Computed values

V₄C₃(201) surface (Cmmm, orthorhombic), outermost layer V₄C₃, subsurface V₄C₃; r2SCAN; outer atoms move out from slab middle (C): 0.11 Å
Ti₈C₅(0001) surface (R-3m, rhombohedral), outermost layer half a layer of C, subsurface 4 Ti; r2SCAN; outer atoms move out from slab middle (C): -0.23 Å
Zr₅Sn₃N(0001) surface (P6₃/mcm, hexagonal), outermost layer half a layer of Zr₂N, subsurface Zr₃Sn₃; r2SCAN; outer atoms move out from slab middle (Zr): -0.01 Å; outer atoms move out from slab middle (N): -0.57 Å
K3Os(SO2)(CN)4·H2O (P-1), (010) surface, ending in ONH over H; r2SCAN+rVV10; outer atoms move out from slab middle (N): 0.18 Å; outer atoms move out from slab middle (H): 0.07 Å; outer atoms move out from slab middle (O): -0.43 Å
YBiO₄(021) surface (C2/c, monoclinic), outermost layer half a layer of O, subsurface O, half a layer of O and O; r2SCAN; outer atoms move out from slab middle (O): -1.07 Å
Nb₃VSe₆(10-10) surface (P6₃22, hexagonal), outermost layer half a layer of Nb₂Se₄, subsurface Nb₂VSe₄; r2SCAN; outer atoms move out from slab middle (Nb): -0.54 Å
TmPtSi (Pnma), (101) surface, ending in Tm2PtSi over Pt; r2SCAN; outer atoms move out from slab middle (Si): -0.08 Å; outer atoms move out from slab middle (Pt): -0.35 Å; outer atoms move out from slab middle (Tm): -0.06 Å
CsCl-type CsI(100) surface (Pm-3m, cubic), outermost layer half a layer of I, subsurface Cs; r2SCAN+rVV10; outer atoms move out from slab middle (I): -0.30 Å
NaZn(SO4)F (C2/c), (110) surface, ending in O over NaSO; r2SCAN; outer atoms move out from slab middle (O): -0.24 Å
BiHfSbO₆(0001) surface (P-31c, trigonal), outermost layer half a layer of Bi, subsurface 3 O; r2SCAN; outer atoms move out from slab middle (Bi): -0.40 Å
BaNpO₂(PO₄)·H₂O(011) surface (P2₁/c, monoclinic), outermost layer H (out of OH), subsurface O (out of OH), NpO₂ (out of NpO₂H), O, H (out of NpO₂H), H, H (out of OH), O (out of OH) and P; r2SCAN; outer atoms move out from slab middle (H): -1.24 Å
SrMg₂MnN₄(010) surface (Pmn2₁, orthorhombic), outermost layer Mg₂N₂, subsurface N; r2SCAN; outer atoms move out from slab middle (Mg): -0.36 Å
C11b FeAl₂(110) surface, outermost layer FeAl₂, subsurface FeAl₂; r2SCAN; outer atoms move out from slab middle (Fe): 0.03 Å; outer atoms move out from slab middle (Al): 0.07 Å
La4MnSe7 (Cm), (010) surface, ending in La4MnSe7 over La4MnSe7; r2SCAN+rVV10; outer atoms move out from slab middle (Mn): -0.69 Å
rock salt GeSe(311) surface, outermost layer half a layer of Se, subsurface Ge; r2SCAN; outer atoms move out from slab middle (Se): -0.12 Å
Sb₂Se₃(100) surface (C2/m, monoclinic), outermost layer Se, subsurface Sb; r2SCAN+rVV10; outer atoms move out from slab middle (Se): 0.02 Å
CrPdP(10-10) surface (P-62m, hexagonal), outermost layer Cr, subsurface P; r2SCAN; outer atoms move out from slab middle (Cr): -0.15 Å
2H-Ag(0001) surface, outermost layer Ag, subsurface Ag; r2SCAN; outer atoms move out from slab middle (Ag): -0.03 Å
TaCoSi(001) surface (Pnma, orthorhombic), outermost layer Co, subsurface Si; r2SCAN; outer atoms move out from slab middle (Co): -0.23 Å
V₇Al₄₅(100) surface (C2/m, monoclinic), outermost layer half a layer of V, subsurface Al; r2SCAN; outer atoms move out from slab middle (V): -0.07 Å
FeV₂O₄(110) surface (I4₁/a, tetragonal), outermost layer half a layer of Fe, subsurface V₂O₄; r2SCAN+U; outer atoms move out from slab middle (Fe): -0.90 Å
Sc₃Hf₂Si₄(110) surface (P4₁2₁2, tetragonal), outermost layer Sc₅Si₄, subsurface 2 Si; r2SCAN; outer atoms move out from slab middle (Si): 0.04 Å
NiRhP(001) surface (P4/nmm, tetragonal), outermost layer Rh, subsurface P; r2SCAN; outer atoms move out from slab middle (Rh): -0.14 Å
Ba₃Ag(010) surface (Cmcm, orthorhombic), outermost layer Ba, subsurface 2 Ba; r2SCAN; outer atoms move out from slab middle (Ba): 0.02 Å
VTc (Pm-3m), (111) surface, ending in half a plane of Tc over V; r2SCAN; outer atoms move out from slab middle (Tc): -0.28 Å
Y7Ru2Te2 (Imm2), (010) surface, ending in half a plane of YTe2 over Y; r2SCAN; outer atoms move out from slab middle (Y): -0.42 Å; outer atoms move out from slab middle (Te): 0.00 Å
BaYAgSe₃(130) surface (Cmcm, orthorhombic), outermost layer Ag, subsurface BaSe; r2SCAN+rVV10; outer atoms move out from slab middle (Ag): -0.28 Å
CaO2 (C2/c), (110) surface, ending in CaO over 2 O; r2SCAN; outer atoms move out from slab middle (O): 0.03 Å; outer atoms move out from slab middle (Ca): -0.07 Å
CrMnAl(110) surface (I4mm, tetragonal), outermost layer CrMnAl, subsurface CrMnAl; r2SCAN; outer atoms move out from slab middle (Al): 0.13 Å; outer atoms move out from slab middle (Mn): -0.02 Å; outer atoms move out from slab middle (Cr): -0.04 Å
CuScW2O8 (P-1), (1-11) surface, ending in O over O and O; r2SCAN; outer atoms move out from slab middle (O): 0.29 Å
PrSbTe(101) surface (P4/nmm, tetragonal), outermost layer Te, subsurface Sb; r2SCAN+rVV10; outer atoms move out from slab middle (Te): 0.12 Å
BaTa2O6 (Pbam), (100) surface, ending in O over O and O; r2SCAN; outer atoms move out from slab middle (O): -0.08 Å